Calculated properties

According to LDA on r²SCAN+rVV10 geometries, a free-standing (001) slab of polar orthorhombic (Pca21) ZrO$_2$ with 2 cation layers ([001] polar axis, F⁻ ions added on the positive face and oxygen replaced with fluorine on the negative, 1 per face per 27 Å², face polarity from the unrelaxed cut) (remark: not checked against measurements) has a polymorph energy of the bulk from which the slab was cut, measured from the monoclinic (P21/c) bulk of 40.1 meV per cation. At the one-shot HSE06 on r²SCAN+rVV10 orbitals and geometries level, a freestanding HfO$_2$ membrane with (100) faces and 8 cation layers, derived from the tetragonal P42/nmc polymorph (indices w.r.t. 3.6×3.6×5.2 Å cell, 1×2 in-plane repeat, clean) (remark: not checked against measurements) shows a polymorph energy of the bulk from which the slab was cut, measured from the monoclinic (P21/c) bulk of 155.5 meV per cation. According to one-shot HSE06 on r²SCAN+rVV10 orbitals and geometries, a free-standing (100) film of 8 cation layers cut from tetragonal (P42/nmc) Hf0.5Zr0.5O2 (indexed on a 3.6 × 3.6 × 5.2 Å cell, Hf and Zr in alternate planes, with 1 × (O replaced by 2 F) on each face per 37 Å² cell) (remark: not checked against measurements) has a polymorph energy of the bulk from which the slab was cut, measured from the monoclinic (P21/c) bulk of 125.5 meV per cation.